Computed values

We ran r2SCAN, from the optical spectrum on tetragonal Nb2Se (space group P4/nmm) and found that its Drude plasma energy ħω_p is 2.91 eV.

When BeTaBO5 (space group P21/c) is calculated with r2SCAN, the formation energy is -2.82 eV per atom.

When TaO2Br (space group Cmcm) is calculated with a fit to the RPA's screening (on r2SCAN's bands), the range-separation parameter μ is 1.23 Å⁻¹.

When BaMgTe2O6 (space group Pnma) (temperature: 300) is calculated with Boltzmann equation in PET-MAD, on a structure that the potential relaxed and DFT didn't, the relative coherence contribution to the lattice thermal conductivity at room temperature (BTE, machine-learned potential) is 19.00 %, the relative contribution of four-phonon processes to the scattering of heat-carrying modes at room temperature, from the Boltzmann transport equation with a machine-learned potential is 10.0 %, the phonon mean free path at 50% cumulative lattice thermal conductivity at room temperature (BTE, machine-learning potential) is 23.5 nm, the lattice contribution to the a-axis thermal conductivity at room temperature (MLFF + BTE) is 1.51 W/mK, the κph,b (300 K, MLIP + BTE) is 2.36 W/mK and the lattice thermal conductivity along the c axis at room temperature (BTE, MLIP) is 1.38 W/mK.

We ran revTPSS on PtGa4 (space group Im-3m) and found that its calculated density is 8.12 g/cc and its N(EF) is 0.53 per eV per atom.

When tetragonal BaLaO2 (space group I41/amd) is calculated with r2SCAN, the theoretical band gap Eg is 0.00 eV.

When a (110) slab of chalcopyrite ZnGeP2 (space group I-42d) is calculated with r2SCAN, the surface energy per unit area is 0.89 J m-2.

When hexagonal Al2HfTe4 (space group P63/mmc) is calculated with r2SCAN+rVV10, the net magnetization is 0.00 Bohr magnetons per atom.